Calculated properties

HfSiO4 [I41/amd], P on Si's site next to Ti on Hf's site, charge +1, C2v symmetry by DFT (r2SCAN) → mean distance from P to 4 O neighbours (for the defect's P) 1.540 Å, net spin moment 0 μB